- an adlayer of CHC on Ni(111), 0.85 nm² cell: r2SCAN+rVV10//rev-vdW-DF2 (remark: not checked against measurements) integral formation energy per adsorbate at 1.2 nm⁻², CH4(g)/H2(g) references 2.81 eV, integral formation energy per adsorbate at 2.4 nm⁻², CH4(g)/H2(g) references 2.79 eV, integral formation energy per adsorbate at 3.5 nm⁻², CH4(g)/H2(g) references 2.82 eV, integral formation energy per adsorbate at 4.7 nm⁻², CH4(g)/H2(g) references 2.83 eV, integral formation energy per adsorbate at 5.9 nm⁻², CH4(g)/H2(g) references 3.12 eV, integral formation energy per adsorbate at 7.1 nm⁻², CH4(g)/H2(g) references 3.28 eV
- C2H5 adsorbed on W(110), slab cell with a surface area of 1.14 nm²: optB88-vdW//rev-vdW-DF2 (remark: a forced packing, past saturation) integral formation energy per adsorbate at 9.7 nm⁻², CH4(g)/H2(g) references 1.63 eV, integral formation energy per adsorbate at 10.5 nm⁻², CH4(g)/H2(g) references 1.91 eV
- Me-amd/CoSi(100) (Co/Si-terminated), 1.56 nm² cell, Me-amd: N,N'-dimethylacetamidinate: optB88-vdW//rev-vdW-DF2 (remark: not checked against measurements; a forced packing, past saturation) adlayer energy of formation normalized per adsorbate, 5.1 adsorbates per nm², reference gases CH4, NH3 and H2 4.43 eV
- Si-covered Rh(111) surface (atomic Si adlayer), slab cell with a surface area of 1.01 nm²: rev-vdW-DF2 integral formation energy per adsorbate at 1.0 nm⁻², SiH4(g)/H2(g) references -1.49 eV, integral formation energy per adsorbate at 4.0 nm⁻², SiH4(g)/H2(g) references -1.46 eV, integral formation energy per adsorbate at 6.0 nm⁻², SiH4(g)/H2(g) references -1.43 eV, integral formation energy per adsorbate at 7.9 nm⁻², SiH4(g)/H2(g) references -1.41 eV, integral formation energy per adsorbate at 9.9 nm⁻², SiH4(g)/H2(g) references -1.34 eV, integral formation energy per adsorbate at 11.9 nm⁻², SiH4(g)/H2(g) references -1.21 eV
- fluorine adatom layer on the NiSi(111) surface exposing both nickel and silicon, slab cell with a surface area of 1.16 nm²: optB88-vdW//rev-vdW-DF2 (remark: not checked against measurements; the surface itself rearranges; may be far too high, as forms that rebuild the surface were set aside) adlayer formation energy per adsorbate at 13.8/nm², with gas-phase F2 as the reference state -3.77 eV
- an adlayer of NH on Co(0001), 0.85 nm² cell: r2SCAN+rVV10//rev-vdW-DF2 (remark: not checked against measurements) integral formation energy per adsorbate at 1.2 nm⁻², NH3(g)/H2(g) references -0.19 eV
- an adlayer of SiH on Si-terminated PtSi(011) (axes b < a < c), 1.58 nm² cell: RPBE//rev-vdW-DF2 (remark: not checked against measurements; the surface itself rearranges; a forced packing, past saturation) integral formation energy per adsorbate at 12.7 nm⁻², SiH4(g)/H2(g) references 0.33 eV
- CH3C adlayer on the Si-terminated WSi2(112) surface (tetragonal phase), slab cell with a surface area of 1.24 nm²: rev-vdW-DF2 (remark: not checked against measurements) integral formation energy per adsorbate at 0.8 nm⁻², CH4(g)/H2(g) references 1.34 eV, integral formation energy per adsorbate at 3.2 nm⁻², CH4(g)/H2(g) references 1.40 eV, integral formation energy per adsorbate at 4.8 nm⁻², CH4(g)/H2(g) references 1.57 eV
- adsorbed layer of Ti atoms on N/Ti-terminated TiN(100), slab cell with a surface area of 1.07 nm²: RPBE//rev-vdW-DF2 (remark: not checked against measurements; may include the slab's own magnetism) average formation energy per adsorbate with respect to solid Ti, 14.0 adsorbates/nm² 0.31 eV
- an adlayer of CH3O on Si-terminated C54-TiSi2(111), 1.36 nm² cell: RPBE//rev-vdW-DF2 (remark: not checked against measurements; the surface itself rearranges; at best metastable in rev-vdW-DF2; may be far too high, as forms that rebuild the surface were set aside) adlayer energy of formation normalized per adsorbate, 12.5 adsorbates per nm², reference gases CH4, H2O and H2 1.57 eV, adlayer energy of formation normalized per adsorbate, 13.2 adsorbates per nm², reference gases CH4, H2O and H2 1.78 eV
- an adlayer of OH on Al/Co-terminated CoAl(110), 0.91 nm² cell: rev-vdW-DF2 (remark: not checked against measurements) integral formation energy per adsorbate at 1.1 nm⁻², H2O(g)/H2(g) references -0.86 eV, integral formation energy per adsorbate at 4.4 nm⁻², H2O(g)/H2(g) references -0.97 eV
- Al/Ni-terminated NiAl(110) with additional Al adatoms on top, slab cell with a surface area of 0.94 nm²: optB88-vdW//rev-vdW-DF2 (remark: not checked against measurements) average formation energy per adsorbate with respect to solid Al, 1.1 adsorbates/nm² 0.12 eV, average formation energy per adsorbate with respect to solid Al, 12.8 adsorbates/nm² -0.32 eV
- Al(CH3) adsorbed on Pt(111), slab cell with a surface area of 1.29 nm²: optB88-vdW//rev-vdW-DF2 (remark: not checked against measurements; the surface itself rearranges; a forced packing, past saturation) E_form per adsorbate (mean, 10.9 nm⁻², reference states Al(s), CH4(g), H2(g)) -1.13 eV
- CHC adlayer on the Al/Sc-terminated Al3Sc(111) surface, slab cell with a surface area of 1.16 nm²: rev-vdW-DF2 (remark: not checked against measurements; the surface itself rearranges; lies above a mixture of thinner and denser layers in rev-vdW-DF2) integral formation energy per adsorbate at 5.2 nm⁻², CH4(g)/H2(g) references 3.14 eV, integral formation energy per adsorbate at 8.6 nm⁻², CH4(g)/H2(g) references 3.52 eV
- OH adlayer on the Si-terminated TiSi(210) surface (b < c < a), slab cell with a surface area of 0.97 nm²: optB88-vdW//rev-vdW-DF2 (remark: not checked against measurements; the surface itself rearranges; lies above a mixture of thinner and denser layers in rev-vdW-DF2) integral formation energy per adsorbate at 14.4 nm⁻², H2O(g)/H2(g) references -0.94 eV
- OH adlayer on the Si-terminated MoSi2(112) surface (tetragonal phase), slab cell with a surface area of 1.24 nm²: r2SCAN+rVV10//rev-vdW-DF2 (remark: not checked against measurements; the surface itself rearranges) integral formation energy per adsorbate at 6.5 nm⁻², H2O(g)/H2(g) references -1.30 eV, integral formation energy per adsorbate at 9.7 nm⁻², H2O(g)/H2(g) references -1.19 eV, integral formation energy per adsorbate at 11.3 nm⁻², H2O(g)/H2(g) references -1.14 eV, integral formation energy per adsorbate at 12.9 nm⁻², H2O(g)/H2(g) references -1.12 eV